Simulation summary

magnesium germanium nitride (MgGeN2) [P3m1], (11-20)-oriented surface, d_slab = 6.4 Å
functional: DFT (PBEsol)
γ_surf: 1.2 J m-2

(10-10)-oriented ZnNiTe2 surface [P-3m1], d_slab = 7.3 Å
functional: DFT (PBEsol)
γ_surf: 0.4 J m-2

(100)-oriented AlNO4 surface [I-4], d_slab = 4.6 Å
functional: DFT (PBE)
γ_surf: -0.8 J m-2

(11-20)-oriented HfWN2 surface [P-6m2], d_slab = 7.4 Å
functional: MACE-MPA-0 (machine-learned potential)
γ_surf: 1.2 J m-2

rhodium metal (Rh) [Fm-3m], (110)-oriented surface, d_slab = 5.3 Å
functional: DFT (PBEsol)
γ_surf: 3.0 J m-2

rutile TiO2 [P42/mnm], (100) surface, 9.2 Å film
functional: WC
remark: doubtful: it includes the strain energy of another functional's geometry
γ_surf: 0.8 J m-2
measured: TiO2 (rutile, P42/mnm): mean surface energy 2.2 J/m² (calorimetry)

PdNiGeSi [P21], (001) surface, 5.6 Å film
functional: DFT (PBEsol)
γ_surf: 1.1 J m-2

Na2SeO4 [Fddd], (010) surface, 12.9 Å film
functional: MACE-MPA-0+D3(BJ) (machine-learned potential)
γ_surf: 0.7 J m-2

(110)-oriented gamma''-iron mononitride surface, d_slab = 6.0 Å
functional: PET-OMat-S (machine-learned potential)
γ_surf: 1.4 J m-2

ZrPtSi [Pnma], (001) surface, 15.2 Å film
functional: DFT (PBE)
γ_surf: 2.3 J m-2

(111)-oriented L12 CoPd3 surface, d_slab = 6.7 Å
functional: LDA (VWN)
remark: doubtful: it includes the strain energy of another functional's geometry
γ_surf: 1.9 J m-2

rutile CrO2 [P42/mnm], (100) surface, 8.8 Å film
functional: PET-OMat-S (machine-learned potential)
γ_surf: 1.2 J m-2